DFT results

[ωB97M-V//ωB97X-D3(BJ)] gas-phase ion-pair formation e⁻ + Rh(OMe) → Rh⁺ + OCH3⁻ + e⁻ (remark: not checked against measurements; an atom's spin-orbit lowering may be too small): thermochemical threshold energy at 0 K = 8.32 eV